DFT results

ZrSrSi3O9 (P-6c2, no. 188) by r2SCAN shifted to the HSE06 gap -> static refractive index n(0) 1.66, optical dielectric constant 2.74, refractive index at 589 nm 1.67, birefringence Δn at long wavelengths 0.004, birefringence at 589 nm 0.005, Abbe number V_d 60